Calculated properties

Task: estimate the HSE06 result for holes trapped by the film itself in a-O0.6Zn0.2Sn0.2 (mean of the individual site values) (remark: this method missed its lab check; a learned potential made the glass; only 1 of 6 sites gave a value).
Answer: vertical transition level (+1 → +2) relative to the valence band maximum -0.44 eV and vertical transition level (+1 → +2), depth below the conduction band minimum 2.96 eV

Task: estimate the HSE06+SOC result for valence-band holes in AgCuIn2Se4 [I-4].
Answer: (PF/τ)_max (300 K) 9.5 ×10¹⁰ W/(m K² s), (PF/τ)_max (600 K) 32 ×10¹⁰ W/(m K² s) and (PF/τ)_max (900 K) 56 ×10¹⁰ W/(m K² s)

Task: estimate the r2SCAN result for the 193Ir Mössbauer spectrum of La4IrGe [P2_1/m].
Answer: QS(Ir) -4.22 mm/s, Vzz at the Ir nucleus -24.7 ×10²¹ V/m² and Ir quadrupolar asymmetry parameter ηQ 0.83

Q: What does r²SCAN+SOC give for MnHfV2O6 [P1]?
A: The magnetic anisotropy constant K is 0.0080 MJ/m³ and the magneto-crystalline anisotropy energy E_MCA is 0.0018 meV per magnetic atom.

Q: What does r²SCAN+SOC give for CoIr5Ga6 [Cmmm]?
A: The orbital magnetic moment of cobalt with spins along the b axis is 0.030 μB.

Q: What does r²SCAN+rVV10 with HSE06 band edges give for a film of cubic Cu (100) on tetragonal Pb2ZrTiO6 (110) [perovskite (100)] (remark: this method failed a lab check: a barrier's change between two metals on one substrate)?
A: The Ec − EF at the interface is 0.34 eV.

Task: estimate the r2SCAN result for LaY2Mg3Ir2Pd [Amm2].
Answer: Vzz at the Ir nucleus 17.9 ×10²¹ V/m², Ir quadrupolar asymmetry parameter ηQ 0.85, absolute value of eQV_zz/h at the iridium nucleus 354 MHz and Ir NQR frequency ν_NQR (highest line) 197 MHz

Q: What does r2SCAN give for SrCoIrAs2 [I-4m2]?
A: The absolute value of eQV_zz/h at the cobalt nucleus is 7.94 MHz, the Co NQR frequency ν_NQR (highest line) is 1.70 MHz, the Vzz at the Ir nucleus is 8.34 ×10²¹ V/m², the Ir quadrupolar asymmetry parameter ηQ is 0.05, the absolute value of eQV_zz/h at the iridium nucleus is 165 MHz and the Ir NQR frequency ν_NQR (highest line) is 82.3 MHz.